DFT results

crystal	symmetry	method	calculated widest band gap in the vicinity of the Fermi level [eV]	calculated E$_{LUMO}$ − E$_{HOMO}$ [eV]
ordered ZnSe$_{0.25}$Te$_{0.75}$	P-43m	DFT-LDA	1.023	1.023